First-principles data

Calculations on a (100)-oriented orthorhombic LaCo₁₀Ga₃ surface (space group Fmm2, #42) with RPBE yield an adsorption energy of O by RPBE of -1.22 eV.